- m-phase HfO2(010) film between TiN(001) contacts, Hf atom (bonded to 5 O at 1.95 to 2.41 Å and 1 N at 2.19 Å; 3.2 Å from the defect's centre; 2.3 Å into the monoclinic HfO2(010) from the electrode's outer plane) at an O vacancy (4.2 Å into the monoclinic HfO2(010) from the electrode's outer plane) in a stack: PBEsol ΔSCF on r2SCAN geometries (remark: atoms' shifts narrowly missed their lab check; one small model of the interface; the stack has a lower, rebuilt form; atoms move off their sites; a final state screened by an electron from the metal, up to 1 eV under the poorly screened one; the oxide's binding energies are probably too high) difference of the Hf 4f binding energy from that of gaseous HfF4 (the solid's counted from the Fermi level, and the gas's from the vacuum level) -8.75 eV